First-principles data

Compound  Symmetry  Method  Volume per atom [Å³ per atom]
K3NbO2SeS  Cm  HSE06  29.1